Calculated properties

formula; symmetry; system; method; remark; result; expt.
CaLa2SbN; P4/mmm; -; PET-MAD-S 1.6 (machine-learned potential); -; "elastic constant C44 49.74 GPa; Poisson's ratio (Hill average) 0.268; longitudinal speed of sound in a polycrystal 4.315 km/s; transverse speed of sound in a polycrystal 2.428 km/s; elastic Debye temperature 275.4 K"; -
CsZnI3; Cmc21; -; GGA-PBEsol; without LO-TO splitting; highest zone-center phonon 196 cm-1; -
Ti2MoSb; P4/mmm; -; GGA-PBEsol; -; "resistivity times mean free path, ρλ (mean over directions) 10.57 10⁻¹⁶ Ω m²; resistivity times mean free path, ρλ (in the basal plane) 11.53 10⁻¹⁶ Ω m²; resistivity times mean free path, ρλ (along c) 9.072 10⁻¹⁶ Ω m²; Poisson's ratio (Hill average) 0.312; longitudinal speed of sound in a polycrystal 5.656 km/s; transverse speed of sound in a polycrystal 2.959 km/s"; -
Ba2Rh4Ga2AsP; Amm2; -; GGA-PBEsol; -; formation energy -0.84 eV/atom; -
BeZn2CdSe4; P-42m; -; r2SCAN meta-GGA; -; hole mass (harmonic mean over directions) 0.327 m_e; -
Ta5V; P4/mmm; -; SevenNet-l3i5 (machine-learned potential); -; "shear modulus (Hill average) 23.55 GPa; Young's modulus (Hill average) 67.79 GPa; elastic constant C11 227.8 GPa; elastic constant C12 165.3 GPa; elastic constant C13 160.3 GPa; elastic constant C33 255.8 GPa"; -
AgAsO2; P21/m; -; GGA-PBEsol; -; "density 6.495 g/cm³; mean distance to the nearest neighbour 1.909 Å; lattice constant a 5.388 Å; lattice constant b 3.053 Å; lattice constant c 6.758 Å; β of the conventional cell 98.88 °"; -
Zn2SeCl2; P-3m1; -; DFT-LDA; without LO-TO splitting; highest zone-center phonon 268 cm-1; -
HfPdGeSi; Pmn21; in the TiPdGeSi lattice; PET-MAD-S 1.6 (machine-learned potential); without LO-TO splitting; highest zone-center phonon 386 cm-1; -
TlMgRhI6; P312; -; HSE06 hybrid DFT; -; volume 39.4 Å³/atom; -
Zn2OS; Pmmn; -; HSE06 hybrid DFT; -; calculated band gap 2.19 eV; ZnO0.5S0.5 (alloy): band gap 2.6 eV (film)
ordered SnS1.75Se0.25; R3m; -; HSE06 hybrid DFT; -; calculated band gap 1.82 eV; -
PtAl7; P2/m; -; optB88-vdW; -; volume 16.0 Å³/atom; -
CaYSb; P4/nmm; -; PET-OMat-S (machine-learned potential); -; volume 30.4 Å³/atom; -
ZrSiO4; I41/amd; (110) in-plane biaxial strain of +4.5%, no out-of-plane cell relaxation; GGA-PBEsol; -; "lowest optical phonon at the zone centre (negative if imaginary) 149.8 cm⁻¹; mean electronic relative permittivity 4.326; long-wavelength refractive index (mean over directions) 2.080"; unstrained ZrSiO4 (zircon, I41/amd): electronic permittivity 3.84 (above 10^12 Hz), refractive index 1.96
TiAu2; I4/mmm; -; DFT-LDA; -; magnetic moment 0.00 μB/atom; -
MnGaGe; P4/nmm; -2.4% biaxial strain in the (100) plane; HISS; -; "density of states within about 0.2 eV of the Fermi level 0.215 states/eV per atom; spin polarisation near the Fermi level 0.19 %; largest spin moment on one atom 4.099 μB"; unstrained MnGaGe (Cu2Sb type, P4/nmm): ordered moment 1.66 μB (for Mn, M(I) site)
Nb3ZrS5Te3; P3m1; -; MACE-MPA-0 (machine-learned potential); doubtful: it includes the strain energy of another functional's geometry; formation energy -0.86 eV/atom; -
YHOSe; P21/m; (001) plane strained biaxially by -1.5%; MACE-MPA-0+D3(BJ) (machine-learned potential); -; "energy relative to the unstrained cell 3.150 meV/atom; mean in-plane stress, positive in tension -2.047 GPa"; -
SrCu2O2; I41/amd; under uniaxial strain of -1.6% in the [110] direction; r2SCAN+D4; -; "lowest optical phonon at the zone centre (negative if imaginary) 54.36 cm⁻¹; long-wavelength refractive index (mean over directions) 2.371"; -
Hf5Ru3; P4/mmm; -; GGA-PBEsol; without LO-TO splitting; highest zone-center phonon 206 cm-1; -
VAl5; P6322; -; SCAN+rVV10; -; density of states within about 0.4 eV of the Fermi level 0.554 states/eV per atom; -
Ge2Si3C2; R3m; -; optB86b-vdW; doubtful: it includes the strain energy of another functional's geometry; formation energy 0.41 eV/atom; -
TaWV2S8; Pmm2; (010) plane strained biaxially by +0.8%; r2SCAN+D3(BJ); -; lowest optical phonon at the zone centre (negative if imaginary) 26.27 cm⁻¹; -
ScAlRu2; Fm-3m; -; r2SCAN meta-GGA; -; "longitudinal speed of sound in a polycrystal 6.067 km/s; transverse speed of sound in a polycrystal 3.156 km/s; elastic Debye temperature 428.3 K"; -
Na4Zr2Se3S3; Cm; -; HSE06 hybrid DFT; -; calculated band gap 1.87 eV; -
L12 Mn3Ge; Pm-3m; -; CHGNet 0.3.0 (machine-learned potential); without LO-TO splitting; highest zone-center phonon 166 cm-1; -
TiGeO4; I-4m2; +1.2% biaxial strain in the (001) plane; rigid-ion Morse (force field); -; volume 10.9 Å³/atom; -
K2CaPbO4; P2/m; -; HSE06 hybrid DFT; -; volume 15.7 Å³/atom; -
Mg2Cu3Ge; R-3m; -; GGA-PBEsol; -; formation energy -0.20 eV/atom; -
CaLa2Co2; P2/m; -; HSE06 hybrid DFT; doubtful: this method may have relaxed the cell to another structure than the given one; volume 27.2 Å³/atom; -
Rb4KH5; R-3m; -; PET-OMat-S (machine-learned potential); -; formation energy -0.18 eV/atom; -